Calculated properties

Q: What does GGA-PBEsol give for Al3VO6 in Cm (remark: doubtful: the cell and its end members may not have kept one structure)?
A: The formation energy referenced to the C2/m phases of Al2O3 and V2O3 is 64.99 meV atom⁻¹.

Q: What does r2SCAN meta-GGA give for AlV3O6 in Cm (remark: doubtful: the cell and its end members may not have kept one structure)?
A: The formation energy referenced to the C2/m phases of Al2O3 and V2O3 is -98.98 meV atom⁻¹.